DFT results

formula & space group & method & result & observed \\
\hline
TiC & Pm-3m & GGA-PBE & energy of formation 0.35 eV per atom & TiC (cubic face-centered, Fm-3m): formation enthalpy = -43.9 kcal/mol \\
GaYCl & P-3m1 & r2SCAN+rVV10 & exfoliation energy 13.2 meV/Å²; depth of a free layer's highest filled level below the vacuum's 4.08 eV; net moment of a free layer 0 μB per nm²; theoretical excess of a free layer's band gap over the crystal's 0.00 eV; step in the vacuum level across a free layer 0.00 eV & - \\
V2LiNaCl6 & P312 & GGA-PBE & largest atomic moment 2.27 μB; magnetisation 0.00 T; lead of parallel spins over the best other order -213 meV per magnetic atom & - \\
BeH2B2O5 & C2 & r²SCAN & volume 6.5 Å³ per atom & - \\
Zn3Cs2Te4 & Ibam & GGA-PBE & density 4.94 g/cm³; energy above competing phases -8 meV/atom; cohesive energy 2.32 eV/atom & - \\
LaNi2As2 & I4/mmm & GGA-PBEsol & volume 16.7 Å³ per atom & - \\
CrKCs2Br6 & P21/c & GGA-PBE & density 3.72 g/cm³; energy above competing phases 24 meV/atom; cohesive energy 2.88 eV/atom & - \\
NaB2CN & Pmc21 & HSE & theoretical band gap 1.34 eV & - \\